Computed values

CdHg11S12 (Pm, no. 6); MACE-MPA-0+D3(BJ) (machine-learned potential); ΔEf: -0.24 eV/atom